First-principles data

At the r²SCAN with HSE06's shift level, amorphous Si oxynitride with 18% N (remark: a learned potential made the glass) shows a computed Tauc bandgap Eg of 6.03 eV and a n at 633 nm of 1.572.